Simulation summary

At the PBEsol level, tetragonal SrPd₂As₂ (space group I4/mmm) shows a volumetric mass density of 7.72 g/cc and a N(EF) of 0.37 per eV per atom.